Calculated properties

Within r2SCAN+rVV10, a freestanding (100)-oriented antipolar Pbca HfO2 thin film with a thickness of 6 cation layers (Miller indices referred to a 10.0 × 5.2 × 5.0 Å cell, 2 HF adsorbed per 26 Å² surface cell on each side) (remark: not checked against measurements) is found to have a mean bond length of F bound to 1 cation (at the surface) of 1.93 Å, a mean Bader charge of F bound to 1 cation (at the surface) of -0.71 e, a mean bond length of O bound to 4 cations (at the surface) of 2.16 Å, a mean Bader charge of O bound to 4 cations (at the surface) of -1.33 e, a mean bond length of OH bound to 2 cations (at the surface) of 2.14 Å and a mean Bader charge of OH bound to 2 cations (at the surface) of -0.65 e.
a free-standing (111) film of 5 cation layers cut from polar orthorhombic (Pca21) Hf0.5Zr0.5O2 (polar axis c, Hf and Zr in alternate planes, with 4 × (O replaced by 2 F) on each face per 45 Å² cell) was studied in r2SCAN+rVV10 (remark: not checked against measurements), where its mean bond length of F bound to 1 cation (at the polarization's positive face) equals 1.89 Å, its mean Bader charge of F bound to 1 cation (at the polarization's positive face) equals -0.65 e, its mean bond length of F bound to 2 cations (at the polarization's positive face) equals 2.16 Å, its mean Bader charge of F bound to 2 cations (at the polarization's positive face) equals -0.74 e, its mean bond length of F bound to 3 cations (at the polarization's positive face) equals 2.22 Å and its mean Bader charge of F bound to 3 cations (at the polarization's positive face) equals -0.77 e.
Within r2SCAN+rVV10, a free-standing (110) film of 8 cation layers cut from polar orthorhombic (Pca21) ZrO2 (polar axis c, with 1 × (O replaced by 2 F) on each face per 37 Å² cell) (remark: not checked against measurements) is found to have a mean bond length of F bound to 1 cation (at the surface) of 1.92 Å, a mean Bader charge of F bound to 1 cation (at the surface) of -0.70 e, a mean bond length of F bound to 2 cations (at the surface) of 2.20 Å, a mean Bader charge of F bound to 2 cations (at the surface) of -0.78 e, a mean bond length of O bound to 3 cations (at the surface) of 2.11 Å and a mean Bader charge of O bound to 3 cations (at the surface) of -1.30 e.